formula	symmetry	case	functional	remark	electron affinity [eV]
CaGeO3	C2/c	(001) surface, 8.0 Å film	r2SCAN	-	3.31
monoclinic Cd₅S₂SeTe₂	Cm, No. 8	(0 1 0)-oriented surface, thickness t = 8.7 Å	MS1	-	3.92
rhombohedral HgInPSe	R3m, No. 160	(112̄0)-oriented surface, thickness t = 12.6 Å	HISS	-	4.36
monoclinic CaSn₂Se₃	C2/m, No. 12	(0 1 0)-oriented surface, thickness t = 19.0 Å	PBEsol	-	4.57
rhombohedral MgCd₄Se₂Te₃	R3m, No. 160	(112̄0)-oriented surface, thickness t = 6.7 Å	BEEF-vdW	-	4.15
Sc2S3	-	sheet	LDA	-	5.21
AgGaTe2	R3m	(11-20) surface, 6.7 Å film	rMS-RPBEl	-	4.44
tetragonal SrGaAlSe₄	P4/nbm, No. 125	(1 0 1)-oriented surface, thickness t = 12.0 Å	r²SCAN+rVV10	-	3.70
monoclinic KHgS	C2/m, No. 12	(0 0 1)-oriented surface, thickness t = 14.2 Å	PBE0@PBE	-	1.47
trigonal MgZn₂SSe₂	P3m1, No. 156	(112̄0)-oriented surface, thickness t = 6.0 Å	AM05	-	3.05
monoclinic HgTl₂SnI₄	C2/m, No. 12	(0 1 0)-oriented surface, thickness t = 7.0 Å	HSE12s	-	3.57
orthorhombic Ca₂SnTe₃	Immm, No. 71	(1 0 0)-oriented surface, thickness t = 8.9 Å	HSE06	-	2.85
MoO₂ (molybdenum(IV) oxide)	-	(111) surface slab, thickness ≈ 8 Å, Se substituted for the outermost O	HSE06	doubtful: the run may have ended in a false, metastable or unconverged electronic or spin state	4.78
rhombohedral ZrS₂ (zirconium disulphide)	R3̄m, No. 166	two-dimensional crystal, 3L	HISS	-	5.26
BaHfSe3	Cmcm	(001) surface, 10.4 Å film	HISS	-	3.20
hexagonal AlSe (aluminium monoselenide)	P6₃mc, No. 186	two-dimensional crystal, 4L	BLYP+D3(BJ)	-	3.50
UBi2O6	P-3m1	(11-20) surface, 5.8 Å film	r2SCAN	-	4.23
rhombohedral Ga₄AlN₂As₃	R3m, No. 160	(112̄0)-oriented surface, thickness t = 7.3 Å	BEEF-vdW	-	4.17
monoclinic PbBiO₂F	P2₁/m, No. 11	(0 1 0)-oriented surface, thickness t = 7.7 Å	r2SCAN	-	1.90
AcPtI	-	Br substituting for I in a sheet, 25% Br	PBEsol	doubtful	3.94
SnZnS₂	-	two-dimensional crystal	HSE12	doubtful	3.73
rhombohedral Ge₄S₂SeTe	R3m, No. 160	(112̄0)-oriented surface, thickness t = 7.8 Å	HSEsol	-	3.82
Ag2HgSnS3Te	Cm	(010) surface, 16.3 Å film	BEEF-vdW	-	5.37
monoclinic Cd₃Se₂Te	Cc, No. 9	(0 1 0)-oriented surface, thickness t = 7.6 Å	PBEsol	-	4.22